HfFeGe (P-62m) by CHGNet 0.3.0 (machine-learned potential) => volume 15 Å³ per atom
Hf5NbC6 (C2/m, #12) by MACE-MPA-0 (machine-learned potential) => volume 12 Å³ per atom
TiNb2Co4Al5 (Pm, #6) by SevenNet-0 (machine-learned potential) => volume 14 Å³ per atom
Si5Ge3 (P-43m, #215) by PBE => volume 22 Å³ per atom